Fe$_2$CoCu (110) surface in #47, 8.3 Å film by PBEsol (remark: doubtful: it includes the strain energy of another functional's geometry) => surface energy γ 2.60 J/m^2
GaNbO$_4$ (gallium niobate) in #65, (010)-oriented surface, 6.7 Å film by r2SCAN => surface energy γ 0.31 J/m^2
PtSeTe in P3m1, (11-20) surface, 5.9 Å film by PET-OMat-S (machine-learned potential) => surface energy γ 0.66 J/m^2
rock-salt cesium chloride (110) surface in #225, 9.7 Å film by PBE (remark: doubtful: it includes the strain energy of another functional's geometry) => surface energy γ 0.18 J/m^2
Nb2WCN2 in Amm2, (010) facet, 8.9 Å thick film by PET-OMat-S (machine-learned potential) => surface energy γ 2.77 J/m^2
Ga$_2$Al$_3$Sb$_5$ (100) surface in #5, 9.7 Å film by PBE (remark: doubtful: it includes the strain energy of another functional's geometry) => surface energy γ 0.76 J/m^2
HfZr (10$\bar{1}$0) surface in #166, 6.4 Å film by vdW-DF-cx (remark: doubtful: it includes the strain energy of another functional's geometry) => surface energy γ 1.91 J/m^2
Ga$_2$Te$_3$ (gallium(III) telluride) in #166, (11$\bar{2}$0)-oriented surface, 4.1 Å film by PBEsol => surface energy γ 0.14 J/m^2
TiS in P-6m2, (11-20) surface, 6.5 Å film by LDA => surface energy γ 2.18 J/m^2
Ti$_2$NbAl$_3$ (10$\bar{1}$0) surface in #164, 3.9 Å film by PBEsol => surface energy γ 2.06 J/m^2
AgNiIn in I4mm, (100) surface, 4.7 Å film by r2SCAN => surface energy γ 1.27 J/m^2
Ti2Mo3 in C2/m, (100) surface, 12.7 Å film by PBE (remark: doubtful: it includes the strain energy of another functional's geometry) => surface energy γ 2.30 J/m^2
Mo$_2$N (dimolybdenum nitride) in #166, (11$\bar{2}$0)-oriented surface, 4.3 Å film by PBEsol => surface energy γ 3.02 J/m^2
NbWMoSi$_6$ (100) surface in #42, 9.1 Å film by PW91 (remark: doubtful: it includes the strain energy of another functional's geometry) => surface energy γ 2.15 J/m^2
pseudobrookite ferric titanate (001) surface, 10.1 Å film by MACE-MPA-0 (machine-learned potential) (remark: not the ground state) => surface energy γ 0.94 J/m^2
L12 AgPt3 in Pm-3m, (111) surface, 6.8 Å film by PBEsol => surface energy γ 1.63 J/m^2
SrLi4CTe in R3m, (11-20) surface, 6.4 Å film by PET-OMAD-S (machine-learned potential) (remark: doubtful: the cells may differ in a second way, such as a distortion that only some of them made, so their differences needn't come from the stated change) => surface energy γ 0.49 J/m^2
alpha-tantalum (110) surface, 14.1 Å film by EAM (force field) => surface energy γ 1.97 J/m^2 [lab value: Ta (Im-3m): mean surface energy 2.5 J/m² (solid-vapor, at the melting point)]
rutile tin dioxide (001) surface in #136, 6.5 Å film by PET-OMAD-S (machine-learned potential) => surface energy γ 1.83 J/m^2
ferroelectric orthorhombic zirconia (100) surface, 10.5 Å film by PET-MAD-S 1.6 (machine-learned potential) (remark: doubtful: a label or description may not fit the structure that was computed) => surface energy γ 1.47 J/m^2 [lab value: ZrO2 (monoclinic, P21/c): mean surface energy 2.9 J/m² (surface enthalpy, hydrated surface, averaged over facets, calorimetry on nanoparticles)]
TiMo$_2$ (010) surface in #69, 9.1 Å film by LDA (remark: doubtful: it includes the strain energy of another functional's geometry) => surface energy γ 2.83 J/m^2
rock-salt HfN in Fm-3m, (001) surface, 6.7 Å film by PET-OMat-S (machine-learned potential) => surface energy γ 1.10 J/m^2
CrAlB$_3$ (010) surface in #8, 4.4 Å film by PBE (remark: doubtful: it includes the strain energy of another functional's geometry) => surface energy γ 2.39 J/m^2
Pd$_2$Au (001) surface in #63, 7.9 Å film by MACE-MPA-0 (machine-learned potential) => surface energy γ 1.36 J/m^2